We ran EAM (force field) on Pt₃AgAuCu₂ [No. 1] and found that its energy of mixing from Pt3Ag2Cu2 and Pt3Au2Cu2 in the C2/m structure is -5.470 meV/atom.